crystal, system, method, remark, result
orthorhombic (Pca2_1) HfO2(111) ferroelectric capacitor with Ru(0001) electrodes at zero bias, "6 cation planes thick, hcp Ru strained to fit the film, abrupt single-domain model, polarization counted from cubic fluorite, with 1/2 O added and 1/2 H added for each outermost cation at its top interface, polarized away from the top interface, at the interface that the polarization points toward", r2SCAN+rVV10, not checked against measurements, "areal density of contacts between oxygen in the film and ruthenium in the electrode 6.7 per nm²; d_min(O_film–Ru_electrode) 2.05 Å; average O–Ru contact length (O in the film, Ru in the electrode) 2.10 Å; areal density of contacts between hafnium in the film and ruthenium in the electrode 31.2 per nm²; d_min(Hf_film–Ru_electrode) 2.98 Å; average Hf–Ru contact length (Hf in the film, Ru in the electrode) 3.36 Å"
orthorhombic (Pca2_1) Hf0.5Zr0.5O2(111) ferroelectric capacitor with Ru(0001) electrodes at zero bias, "6 cation planes thick, ordered alloy, hcp Ru strained to fit the film, abrupt single-domain model, polarization counted from cubic fluorite, with Sc in place of all the outermost cations and 1/2 O removed for each outermost cation at its top interface, polarized away from the top interface, at the interface that the polarization points away from", r2SCAN+rVV10, not checked against measurements; the film reconstructed here, "areal density of contacts between oxygen in the film and ruthenium in the electrode 11.0 per nm²; d_min(O_film–Ru_electrode) 2.04 Å; average O–Ru contact length (O in the film, Ru in the electrode) 2.18 Å; areal density of contacts between scandium in the film and ruthenium in the electrode 30.9 per nm²; d_min(Sc_film–Ru_electrode) 2.87 Å; average Sc–Ru contact length (Sc in the film, Ru in the electrode) 3.34 Å"